We ran hybrid DFT (HSE06) on the (11-20) surface of CuGaLaNi (R3m) (6.3 Å film) and found that its work function φ is 3.37 eV. We ran hybrid DFT (HSE06) on the (100) surface of Al8Mo2Nb (C2/m) (9.1 Å film) and found that its work function φ is 3.73 eV. We ran HLE16 on a freestanding sheet of HISeZr (R3m) (3 layers) (remark: doubtful) and found that its work function φ is 4.25 eV. When the (100) surface of Ag8As (I4/mmm) (8.7 Å film) is calculated with DFT-LDA (remark: doubtful), the work function φ is 4.60 eV. We ran DFT (r2SCAN) on a freestanding sheet of ordered MoSe0.5Te1.5 (remark: doubtful) and found that its work function φ is 4.57 eV. We ran r2SCAN+rVV10 on the (100) surface of marcasite-type NiSe2 (Pnnm) (4.8 Å film) and found that its work function φ is 5.03 eV. When the (110) surface of Ge2SnTe4 (C2/m) (11.6 Å film) is calculated with MS1, the work function φ is 4.78 eV. We ran hybrid DFT (HSE06) on the (110) surface of GaTi3Zn2 (P4/mmm) (7.9 Å film) and found that its work function φ is 4.00 eV. We ran DFT (PBEsol) on the (10-10) surface of LuNaO2 (R-3m) (4.8 Å film) and found that its work function φ is 3.51 eV. We ran DFT-LDA on the (0001) surface of In2Pd4Ti3 (P-3m1) (8.5 Å film) and found that its work function φ is 3.98 eV. When the (010) surface of Ge2NiZr2 (C2/m) (7.9 Å film) is calculated with SG4, the work function φ is 4.05 eV. When the (11-20) surface of HfZrN (P3m1) (14.5 Å film) is calculated with DFT (r2SCAN), the work function φ is 3.06 eV. When the (100) surface of Al2Mo2Ti (P4/mbm) (6.7 Å film) is calculated with DFT (r2SCAN), the work function φ is 4.22 eV. When a sheet of VOBr2 (Immm) (3 layers) is calculated with rVV10, the work function φ is 6.14 eV. When the (010) surface of AgBaF6 (C2/m) (7.7 Å film) is calculated with r2SCAN+D3(BJ), the work function φ is 7.97 eV. When the (110) surface of MoNb2W2 (Fmm2) (9.1 Å film) is calculated with hybrid DFT (HSE06), the work function φ is 3.95 eV.